Computed values

* gaseous Zn(SiMe3)⁺, singlet, cation of: (trimethylsilyl)zinc: ωB97X-D3(BJ) charge on the Zn atom from Hirshfeld population analysis (HPA) 0.51 e, Hirshfeld charge on the trimethylsilyl ligand 0.49 e
* MnP-type PdSi, J ∥ [100] on (010), single crystal, Fuchs-Sondheimer-type diffuse surfaces with p = 0: r2SCAN + a Boltzmann size-effect model (remark: not checked against measurements; its bulk resistivity comes from a calculation that missed its lab check) film resistivity ρ at t = 5 nm, T = 295 K 20.4 μΩ-cm, film resistivity ρ at t = 10 nm, T = 295 K 16.4 μΩ-cm, film resistivity ρ at t = 20 nm, T = 295 K 14.2 μΩ-cm
* clean Si(001)-2×1 at an in-plane strain of −3.0%, reaction Ga (adatom) + Si (top layer) → Ga (top layer) + Si (adatom) (an adatom's exchange into the top layer), 2.22 nm² supercell: transition-state theory on rev-vdW-DF2//r2SCAN+rVV10 (remark: not checked against measurements; a bare dimer is flat rather than buckled in some state; a structure isn't fully relaxed) log10 of the rate constant in s⁻¹ at 400 °C 4.1, log10 of the rate constant in s⁻¹ at 600 °C 6.1, log10 of the rate constant in s⁻¹ at 800 °C 7.4, log10 of the rate constant in s⁻¹ at 1000 °C 8.3
* gas-phase reaction Ru(dmamp)2 → Ru(dmamp) + dmamp, dmamp: 1-dimethylamino-2-methyl-2-propoxo: ωB97M(2)//PBE0-D3(BJ) (remark: not checked against measurements; a ground state's spin is unsure) bond dissociation energy at 298 K (as an enthalpy) 525.7 kJ mol⁻¹
* amorphous ternary oxide containing gallium and zinc in a mole ratio of 2 to 1, Zn atom (neighbours O at 1.93, 1.94, 1.96 and 1.99 Å; nearest metal Ga at 3.02 Å; 4.93 Å from the defect) at an O vacancy (charge +1; the missing O was bonded to 2 Ga and 2 Zn; nearest metals Ga at 2.2 Å, Ga at 2.3 Å, Zn at 2.4 Å, Zn at 2.6 Å and Ga at 3.5 Å): HSE06 on r2SCAN geometries (remark: a learned potential made the glass; this form is never the stable one in HSE06) spin-up minus spin-down s-electron count in the atomic PAW sphere 0.002 electrons, spin-up minus spin-down p occupancy of the atom's PAW sphere 0.002 electrons, spin-up minus spin-down d occupation in the atom's PAW sphere 0.001 electrons
* gas-phase dissociative ionization e⁻ + MoO2Cl2(NMe3) → MoOCl2(NMe3) + O⁺ + 2 e⁻: B2GP-PLYP-D3(BJ)//ωB97X-D3(BJ) (remark: not checked against measurements; a ground state's spin is unsure) 0 K thermochemical limit for the reaction 19.61 eV
* Hf(N(CH3)2)4 on the Hf/N-terminated HfN(100) surface: rev-vdW-DF2 (remark: this method missed its lab check; the program warned about an electronic state) adsorption energy ΔE_ads (exothermic negative) -3.17 eV, E_form using solid Hf and CH4, NH3 and H2 gases as references 2.55 eV
* nickel–tantalum neutral-atom pair in isolation, lowest state identified, atoms colliding head-on, vs. initial relative kinetic energy: scalar-relativistic MP2 (remark: not checked against measurements; lacks spin-orbit coupling, which matters here; less sure, as one determinant describes the pair poorly; far from CCSD(T), as second order isn't enough) distance of closest approach at 30 eV 1.259 Å
* (0001) surface of wurtzite CoO bearing 5.7 bridging OH groups per square nanometre, representing cobalt native oxide, (cyclopentadienyl)trimethoxohafnium adsorbed, surface cell area 1.40 nm²: r2SCAN+rVV10 (remark: includes a rearrangement of the surface) shift in the slab cell's dipole moment caused by adsorption (positive end towards vacuum counted as positive) 0.11 e Å, shift in the adsorption energy due to zero-point vibrations 0.12 eV, harmonic ΔS of adsorption at 250 °C and 1 bar -301 J/(mol K)
* P42/nmc-phase Hf0.5Zr0.5O2 whose cation sites are 3.12% Mg and whose O sites are 1.56% vacant, the vacancies compensating the dopant, coherent with the (111) plane of the polar phase at +3% biaxial strain, in its own most stable orientation, one SQS supercell (Zr16Hf15MgO63): r2SCAN+rVV10 (remark: the tetragonal cell is distorted, and is tetragonal only on average) crystal density 7.870 g/cm3, ω_eff of the polar phonons 255 1/cm
* free-standing ZrO2 slab (parent phase: tetragonal P42/nmc, orientation: (112), cation layers: 8), indexed with a = 3.6 Å, b = 3.6 Å, c = 5.2 Å, clean slab biaxially strained by -1.5%: r2SCAN+rVV10 (remark: not checked against measurements) specific surface energy (mean of both faces, relative to the equally strained crystal) 1.90 J/m², formation energy from unstrained monoclinic (P21/c) bulk 608.1 meV per cation, parent-crystal energy at the film's strain, referenced to the bulk monoclinic P21/c phase at zero strain 76.4 meV per cation, abs. face-to-face vacuum-level offset 0.00 eV
* the aqueous cleavage of the Ge-Si bond of GeH(SiH3)(OH)-SiH3 (a cluster model of SiGe) by F⁻, 3 further explicit waters, etchant at 1 mol/L, direct path with no adduct: ωB97M-V/SMD//B3LYP-D4 (remark: this method missed its lab check; the change with temperature is unreliable; ωB97M-V's barriers for Ge and SiGe are far above those from measured etch rates) Gibbs free energy barrier at 80 °C (largest rise from the reactants or any preceding minimum) 147.2 kJ mol⁻¹, decadic logarithm of the Eyring–Polanyi rate per bond in s⁻¹ at 80 °C with etchant at 1 mol dm⁻³ -8.9